First-principles data

[Y(C4H5O6)(H2O)6]²⁺ in aqueous solution, dodecahedral, singlet, ligand bound by 1 alcohol OH and 1 carboxyl O, protonated at alcohol O, carboxyl O and coordinated alcohol O; ligand, in any protonation state: L-tartrate by B3LYP-D4/C-PCM with no outer waters -> bond length from Y to the ligand's carboxyl O 2.314 Å, bond length from Y to the ligand's alcohol OH 2.402 Å, shortest bond length from Y to water 2.385 Å, longest bond length from Y to water 2.421 Å